DFT results

Formula & System & Method & Remark & Atom-to-atom spread (1σ) of the initial-state O 1s shift [eV] & Lowest initial-state O 1s core-level shift (CLS) with respect to the mean binding energy [eV] & Initial-state E$_B$,max − ⟨E$_B$⟩ for the O 1s level of these atoms [eV] \\
\hline
amorphous In$_2$O$_3$ (a-In$_2$O$_3$) & 108 O atoms, defect-free, quenched sample 2 & r²SCAN & not checked against measurements; a learned potential made the glass & 0.33 & -0.71 & 0.89 \\